Computed values

We ran r2SCAN meta-GGA on zincblende MgTe and found that its mean lattice thermal conductivity at 300 K is 19.14 W/(m K) and its mean lattice thermal conductivity at 300 K with a single isotope of each element is 20.32 W/(m K).
When NbW3TiC5 in P3m1 is calculated with GGA-PBEsol, the volume is 11 Å³/atom.
We ran MACE-MPA-0 (machine-learned potential) on Y3LuGa4 in Cm and found that its bulk modulus is 59 GPa.
We ran HSE06 hybrid DFT on Ti<sub>2</sub>WRu in Fm-3m and found that its elastic constant C44 is 27.15 GPa, its Poisson's ratio (Hill average) is 0.408, its longitudinal speed of sound in a polycrystal is 5.153 km/s, its transverse speed of sound in a polycrystal is 2.034 km/s and its elastic Debye temperature is 278.7 K.
When CaLaRu<sub>2</sub>Sn<sub>2</sub> in P4mm is calculated with MACE-MPA-0 (machine-learned potential), the lowest optical phonon at the zone centre (negative if imaginary) is 73.02 cm⁻¹.
We ran r²SCAN+SOC on HfTiCN in I4<sub>1</sub>md and found that its volume is 11 Å³/atom.
We ran GGA-PBEsol on NbW<sub>3</sub>CN<sub>3</sub> in Pmm2 and found that its volume is 10 Å³/atom.
We ran r2SCAN meta-GGA on Nb2PdSi2 in Immm (+0.75% uniaxial strain along [100]) and found that its calculated band gap is 0.0 eV.
When MgYZn<sub>2</sub>Ga in I-4m2 is calculated with GGA-PBEsol, the volume is 19 Å³/atom.
When Ga<sub>4</sub>N<sub>3</sub>As in Pmm2 is calculated with GFN1-xTB (tight binding), the volume is 15 Å³/atom.
We ran GGA-PBEsol on InCu<sub>4</sub>Sn in F-43m and found that its formation energy is 0.0 eV/atom.
When LaGa<sub>6</sub>Al in P4/mmm is calculated with PET-MAD-S 1.6 (machine-learned potential), the shear modulus (Hill average) is 24.91 GPa, the Young's modulus (Hill average) is 67.06 GPa, the elastic constant C11 is 95.80 GPa, the elastic constant C12 is 67.59 GPa, the elastic constant C13 is 50.61 GPa and the elastic constant C33 is 125.5 GPa.
We ran MACE-MPA-0 (machine-learned potential) on YZr<sub>2</sub>Ni in P4mm and found that its elastic constant C44 is 31.01 GPa, its Poisson's ratio (Hill average) is 0.310, its longitudinal speed of sound in a polycrystal is 4.459 km/s, its transverse speed of sound in a polycrystal is 2.341 km/s and its elastic Debye temperature is 279.7 K.
When RbCdSbBr3Cl3 in P1 is calculated with HSE06 hybrid DFT, the volume is 36 Å³/atom.
We ran MACE-MPA-0 (machine-learned potential) on Cd<sub>2</sub>PdCuP<sub>2</sub> in P-6m2 and found that its formation energy is 0.0 eV/atom.
When ScHfV<sub>2</sub>P<sub>2</sub> in I4mm is calculated with GGA-PBEsol, the formation energy is -1.2 eV/atom.